| compound | symmetry | theory | E_f [eV/atom] |
|---|---|---|---|
| Cd₃ZnSe₄ | R3m, #160 | DFT-r2SCAN | -0.76 |
| BaAg₂Te₂ | I4/mmm, #139 | DFT-r2SCAN | -0.89 |